Simulation summary

Within harmonic transition-state theory on rev-vdW-DF2, splitting of chemisorbed AlH₂I into adsorbed AlHI and a hydrogen adatom on Al-terminated Al₃Ti(110) (remark: this method missed its lab check on barriers) is found to have a log10 of the forward rate constant in s⁻¹ at 200 °C of 9.4, a log10 of the forward rate constant in s⁻¹ at 300 °C of 10.2, a log10 of the forward rate constant in s⁻¹ at 400 °C of 10.7, a log10 of the backward rate constant in site⁻¹ s⁻¹ at 300 °C and unit coverages of 10.4 and a log10 of the fraction of gas-phase collisions with the surface that lead to reaction at 300 °C of 0.0.